Computed values

| crystal | case | method | remark | result |
|---|---|---|---|---|
| one H substituting for O in amorphous In-Sn-Zn oxide (In:Sn:Zn = 1:1:1) | mean over sites, Fermi level at the conduction band minimum, against ½O2 and ½H2 | HISS | a learned potential made the glass; not checked against measurements | formation energy (charge +1) 3.57 eV |
| cyclo[C(CF3)CHC(CF3)OSiO] adsorbed on Ir(111) | - | r2SCAN+rVV10//rev-vdW-DF2 | the same calculation in rev-vdW-DF2 missed its lab check | formation energy (against HF(g), CH4(g), H2O(g), SiH4(g) and H2(g)) 6.55 eV |
| interstitial O at the interface between SiO2 and Si0.5Ge0.5(001) strained to the Si lattice | 0.9 Å into the Si0.5Ge0.5 from interface 2, bonded to 1 Ge + 1 Si at charge 0, bonded to 2 Si at charge -2, Fermi level at the VBM of Si0.5Ge0.5, against O2 molecules | DFT-HSE06 | one site in one model; not checked against measurements | formation energy (charge 0) -3.15 eV |
| H interstitial near the interface of fully strained In0.5Ga0.5P on GaAs(001) | 0.4 Å into the GaAs from interface 1, bonded to 1 P at charge +1, bonded to 1 Ga at charge -1, Fermi level at the VBM of GaAs, against H2 molecules | HISS | one site in one model; its depth differs with its charge; not checked against measurements | formation energy (charge -1) 2.57 eV |
| a Ga vacancy near the interface of Al2SiO5 on GaN(0001) | 6.1 Å into the GaN from interface 1, the Ga face, (0001), of GaN against Al2SiO5, at a site bonded to 4 N, Fermi level at the VBM of GaN, against α-Ga | DFT-HSE06 | one site in one model; a broken-symmetry spin state; a hybrid's energy for a metal is a doubtful reference; not checked against measurements | formation energy (charge +1) 7.14 eV |
| silicon monovacancy near the interface of Si2N2O with the (001) face of silicon | 4-fold Si-coordinated site in Si, 9.0 Å away from interface 2, EF = EV(Si), μ from elemental Si | DFT-HSE06 | one site in one model; not checked against measurements | formation energy (charge +2) 4.03 eV |
| O_i in a-In-Ga-Zn-O (In:Ga:Zn = 2:1:2) | site hosting a peroxide anion at net defect charge 0, cation–O distances 1.88 Å (Ga) and 2.24 Å (In) for one atom, 2.19 and 2.24 Å (both In) for the other, electron chemical potential at the CBM, ½O2 reference state | DFT-HSE06 | a learned potential made the glass; not checked against measurements, and a related check on crystals missed; one site in one model | formation energy (charge 0) 0.97 eV |
| SiHCl2 adsorbed on a silicon-terminated NbSi2(10-12) slab precovered with 9.1 chlorine atoms per nm² | cell cross-section 1.53 nm^2 | rev-vdW-DF2 | this method missed its lab check on clean surfaces; the surface itself rearranges; the layer rearranges into a higher form than its reference, and a lower one may exist; the layer has a lower arrangement that the search missed; the search may have missed a lower arrangement of the layer; may include a further rebuilding of the surface | formation energy (against HCl(g), SiH4(g) and H2(g)) -1.66 eV |